Calculated properties

PBE gives PdCuZn2 [Fm-3m] (wavelength: 633, thickness: 10) a minimum plasma energy over polarizations of 8.80 eV, a reflectance (633 nm) of 90 %, a plasmonic FOM (−Re ε/Im ε) at 633 nm of 5.17, a L* value of 86, an a* (CIE 1976 L*a*b*) of 9 and a b* of 32.